DFT results

DFT (r2SCAN) gives ordered Hf₁.₅Zr₀.₅Rh in P4mm, No. 99 a bulk elastic modulus of 152 GPa.
DFT (r2SCAN) predicts that the 155Gd Mössbauer spectrum of InPt₄Gd in F4̄3m, No. 216 has a gadolinium isomer shift δIS (rel. to source in SmPd₃ matrix) of 0.49 mm/s and a quadrupolar coupling constant at the Gd nucleus of 0.00 mm/s.